crystal  symmetry  case  theory  remark  result
double perovskite Ba2MnMoO6  -  -  r2SCAN+U  -  calculated bandgap 1.53 eV
ThMgSbN  R-3m, No. 166  -  r²SCAN  -  bulk modulus B0 76 GPa
La2O2(CN2) (lanthanum dioxymonocyanamide)  Cmce, No. 64  -  r²SCAN  -  mass density 5.61 g/cm^3; decomposition energy ΔEd (compound minus competing phases) -65 meV atom⁻¹; cohesive energy 6.72 eV/atom
VNi5Ge3  P63/mcm  (10-10) surface  r²SCAN  -  surface energy σ 1.51 J/m2
LaNb3O9  P2_12_12_1, No. 19  (001) face  r²SCAN  -  surface energy σ 0.88 J/m2
γ-calcium metaphosphate  -  (010) face  r²SCAN  perhaps lowered by a distortion  surface energy σ 0.88 J/m2
Ga2Al4As6H  P1, No. 1  -  r2SCAN+rVV10  -  calculated bandgap 0.00 eV
TiNbCoNiSi2  Pmc2_1, No. 26  -  r²SCAN  -  shear modulus 127 GPa; E 316 GPa
LiCaSb  F-43m, No. 216  -  r2SCAN+rVV10  -  shear modulus 29 GPa; E 69 GPa
Al4Nb3O14  P-1  -  r²SCAN  -  magnetic moment 0.00 μB/atom
Si5As6O25  P1  neutral O vacancy, O-rich  r²SCAN  -  formation energy E_f 1.84 eV
MnMo2O4  Fd-3m  -  r2SCAN+U  -  calculated minimum direct band gap 2.73 eV